| formula | space group | system | functional | remark | result |
|---|---|---|---|---|---|
| theta-Al<sub>2</sub>O<sub>3</sub> | C2/m | defect pair of a F-for-O substitution and a F-for-O substitution, charge +1, spin 1/2, on the O site with 3 Al at a mean 1.83 Å and the O site with 3 Al at a mean 1.79 Å, about C1 symmetry, nucleus: O with 4 Al at 1.79 to 2.00 Å, 3.27 Å from the atom with the most spin | r2SCAN on HSE06 geometries | this charge is never the stable one | nuclear quadrupole coupling constant of ¹⁷O -0.97 MHz; integrated spin magnetization in the atom's Voronoi volume 0.042 electrons |
| monoclinic Ga<sub>2</sub>O<sub>3</sub> | - | Fe-for-Ga substitution, charge -1, spin 2, on the Ga site with 6 O at a mean 2.00 Å, about Cs symmetry, nucleus: O with 3 Ga at 1.84 to 2.04 Å and 1 Fe at 2.10 Å, 2.1 Å from the atom with the most spin, mean of 3 alike | PBEsol on HSE06 geometries | the sign means little, as η is near 1 | nuclear quadrupole coupling constant of ¹⁷O 2.93 MHz |
| anatase TiO<sub>2</sub> | I4<sub>1</sub>/amd | Co-for-Ti substitution, charge -1, spin 2, about Cs symmetry, nucleus: O with 2 Ti at 1.86 to 1.94 Å and 1 Co at 1.99 Å, 1.99 Å from the atom with the most spin, mean of 2 alike | r2SCAN on HSE06 geometries | - | nuclear quadrupole coupling constant of ¹⁷O -1.68 MHz; integrated spin magnetization in the atom's Voronoi volume 0.092 electrons |
| monoclinic HfO<sub>2</sub> | P2<sub>1</sub>/c | defect pair of an Al-for-Hf substitution and a Zr-for-Hf substitution, charge 0, spin 1/2, about C1 symmetry, nucleus: O with 1 Al at 2.12 Å and 2 Hf at 2.29 Å, with the most spin | r2SCAN on HSE06 geometries | a lower, rearranged state exists | nuclear quadrupole coupling constant of ¹⁷O -12.7 MHz; integrated spin magnetization in the atom's Voronoi volume 0.783 electrons |